Q: What does optB88-vdW give for the (10-10) face of Y$_{3}$Sb$_{2}$S (P-3m1, #164) (14.4 Å thick layer) (remark: doubtful: it includes the strain energy of another functional's geometry)?
A: The γ$_{surf}$ is 1.50 J m⁻².

Task: estimate the HSE06 result for a Cd substitutional on Mg (10-fold site) in BaMg$_{8}$Al$_{4}$ (I4/mmm, #139) (substituted fraction x = 1/32).
Answer: density of states N(E) averaged over approximately E$_{F}$ ± 0.4 eV 0.328 states/eV per atom

Q: What does PBEsol give for a neutral K vacancy in KPdH (Cmcm, #63) (36-atom simulation cell)?
A: The total spin magnetic moment of the cell is 1 μB and the largest on-site spin moment is 0.080 μB.

Q: What does r2SCAN give for Ca$_{4}$Pt$_{4}$SiGe$_{3}$ (R3, #146)?
A: The v$_{t}$ (polycrystal) is 1.440 km/s and the Debye temperature (elastic) is 173.2 K.

Q: What does r2SCAN give for a neutral Sn-on-Se antisite (next to 2 Sn and 1 Ti) in Ti$_{2}$Sn$_{2}$S$_{5}$Se$_{3}$ (Cm, #8) (relative to the pure elements, supercell of 24 atoms)?
A: The formation enthalpy is 0.00 eV.

Q: What does LAK give for CsKLaBiSe$_{4}$ (P2/m, #10) (remark: doubtful)?
A: The harmonic mean of the directional hole effective masses is 0.833 m_e.

Q: What does r2SCAN give for a neutral native Sb interstitial in La$_{5}$YSb$_{6}$ (C2/m, #12) (36-atom simulation cell)?
A: The largest displacement magnitude among host-lattice atoms is 0.750 angstrom.

Q: What does PBEsol give for the (10-10) face of MgCuAs (P6$_{3}$mc, #186) (7.1 Å thick layer) (remark: doubtful)?
A: The vacuum work function is 4.36 eV.

Q: What does r2SCAN give for a neutral La-on-Co antisite in LaCoSb$_{2}$ (P4/nmm, #129) (32-atom simulation cell) (remark: doubtful)?
A: The total spin magnetic moment of the cell is 10.08 μB.

Task: estimate the HISS result for Ni$_{2}$ZnSn$_{2}$Pb$_{2}$ (Cm, #8).
Answer: density of states N(E) averaged over approximately E$_{F}$ ± 0.4 eV 0.311 states/eV per atom and Ni$_{2}$ZnSn$_{4}$–Ni$_{2}$ZnPb$_{4}$ mixing energy (R-3m endmembers as reference) 25.18 meV per atom

Task: estimate the r²SCAN+SOC result for the (001) face of CaAgGe$_{2}$ (Pnma, #62) (11.1 Å thick layer).
Answer: theoretical electronic band gap 0.00 eV

Task: estimate the MACE-MPA-0 (machine-learned potential) result for a neutral Y vacancy in Y$_{3}$Au$_{2}$Ag$_{3}$ (P31m, #157) (relative to the pure elements, supercell of 24 atoms).
Answer: formation enthalpy 2.47 eV